formula	space group	method	remark	B/G	longitudinal wave speed c_L [km s⁻¹]	shear sound velocity [km s⁻¹]	Debye sound velocity v_D [km s⁻¹]	Debye temperature [K]	amorphous limit of the lattice thermal conductivity [W/m·K]
B2MgO6Pt	R-3	r²SCAN	-	1.80	6.88	3.89	4.32	613	1.9
AlLa3S7Zn	P63	r²SCAN	-	2.05	4.73	2.57	2.87	299	0.67
As3La8PSe4	R-3m	r2SCAN+rVV10	metallic, and in good metals electrons carry most of the heat	1.76	4.62	2.62	2.92	284	0.59
Ga2SbTe4	P4/nnc	r2SCAN+rVV10	-	1.27	2.85	1.77	1.95	183	0.35
V3NiPt4	Pmmm	r²SCAN	metallic, and in good metals electrons carry most of the heat	1.85	5.04	2.82	3.14	388	1.0
Cu5La4Y	P4/mmm	r²SCAN	metallic, and in good metals electrons carry most of the heat	2.53	3.66	1.86	2.08	217	0.50
PdPtZn6	P4/mmm	r²SCAN	metallic, and in good metals electrons carry most of the heat	3.28	4.36	2.03	2.29	283	0.81
MnNb2Te4	C2/m	r²SCAN	metallic, and in good metals electrons carry most of the heat	2.03	3.74	2.04	2.27	232	0.51
C6H16CdN2O11	C2/c	r2SCAN+rVV10	-	2.11	4.00	2.16	2.41	350	1.1
IrNb3S8	C2/c	r2SCAN+rVV10	metallic, and in good metals electrons carry most of the heat	1.55	4.04	2.38	2.64	293	0.68
CoFeSbO6	P-31c	r2SCAN+U	-	1.98	7.41	4.07	4.54	622	1.8
Cr2GaMnN	Pmm2	r²SCAN	metallic, and in good metals electrons carry most of the heat	1.79	5.48	3.10	3.45	442	1.2
NbPd4Cu	C2/m	r²SCAN	metallic, and in good metals electrons carry most of the heat	2.99	5.01	2.41	2.71	329	0.91
TlHCO2	Pnna	r²SCAN	-	2.08	1.98	1.07	1.20	143	0.37
AgCu2Pd	Cmmm	r²SCAN	metallic, and in good metals electrons carry most of the heat	3.26	4.54	2.12	2.39	296	0.85
CaBi2Se4	R-3m	r2SCAN+rVV10	-	1.63	3.19	1.86	2.06	201	0.41
BeHgTe2	Cm	r2SCAN+rVV10	-	2.14	3.45	1.85	2.06	203	0.43
BF3Na2O4S	P-1	r²SCAN	-	1.86	4.37	2.44	2.72	356	0.99
Ir3LaZn2	P6/mmm	r²SCAN	metallic, and in good metals electrons carry most of the heat	2.46	4.52	2.32	2.60	298	0.76
K4PbNp3O12	Im-3m	r²SCAN	-	2.26	5.04	2.66	2.97	350	0.90
AsBiGa2	I-42d	r2SCAN+rVV10	-	1.64	3.96	2.30	2.55	254	0.53
HoPdSn	P-62m	r²SCAN	metallic, and in good metals electrons carry most of the heat	2.16	4.12	2.20	2.46	264	0.62
Cr5O10P2	P-1	r2SCAN+U	-	1.74	5.59	3.19	3.54	457	1.3
BiO3Y	Pnma	r²SCAN	-	2.13	5.11	2.75	3.07	370	0.97
F6InMoZn	P312	r2SCAN+U	-	3.32	3.54	1.64	1.85	214	0.57
CuPd2Ta	Pmmn	r²SCAN	metallic, and in good metals electrons carry most of the heat	2.93	4.90	2.38	2.67	326	0.90
SrCaSn2Te4	P2/m	r2SCAN+rVV10	-	1.68	3.73	2.15	2.39	220	0.43
HfNi9Ti2	P4/mmm	r²SCAN	metallic, and in good metals electrons carry most of the heat	2.03	6.05	3.30	3.68	481	1.4
Bi2Se2Te	R3m	r2SCAN+rVV10	-	1.63	2.79	1.62	1.79	170	0.34
Pd13Se2	P-1	r²SCAN	metallic, and in good metals electrons carry most of the heat	5.67	3.95	1.49	1.69	202	0.62
LaO8Sr3V2	Amm2	r2SCAN+U	-	1.79	6.69	3.78	4.21	528	1.4
CrMn2Se4	P-1	r²SCAN	metallic, and in good metals electrons carry most of the heat	1.75	4.24	2.42	2.69	294	0.68